{"compound": "Ca2CoGe2", "space_group": "C2/m", "method": "r2SCAN", "largest atomic moment [μB]": 1.50, "magnetisation [T]": 0.00, "size of the spin polarisation at Fermi level [%]": 0.0, "lead of parallel spins over the best other order [meV per magnetic atom]": -72}
{"compound": "Th4CN3", "space_group": "Pm-3m", "method": "r2SCAN", "density [g/cm³]": 11.43, "energy above competing phases [meV/atom]": 7, "cohesive energy [eV/atom]": 7.13, "states at Fermi level [per eV per atom]": 0.39}
{"compound": "Ce2NiN2", "space_group": "I4/mmm", "method": "r2SCAN", "formation energy [eV per atom]": -1.35}
{"compound": "titanium monoboride", "space_group": "Pnma", "method": "r2SCAN", "net magnetic moment [μB per atom]": 0.00}
{"compound": "Li2Cu2Co5O10", "space_group": "P-3m1", "system": "compare: mixture", "method": "PBE against the same mixture", "energy in PBE above the mixture of its competing phases [meV per atom]": 23}
{"compound": "Sr2FeInO5", "space_group": "Ima2", "method": "r2SCAN+U", "formation energy [eV per atom]": -2.44}
{"compound": "Hf2TaB4N", "space_group": "P63/mmc", "method": "r2SCAN", "shear modulus [GPa]": 224, "Young's modulus [GPa]": 532}
{"compound": "MnTcO3", "space_group": "Pnma", "method": "PBEsol+DMFT at 600 K, paramagnetic", "largest instantaneous local moment along one axis by DMFT [μB]": 4.85, "paramagnet's largest lasting local moment along one axis by DMFT [μB]": 4.8, "gap of the paramagnet by DMFT [eV]": 1.3}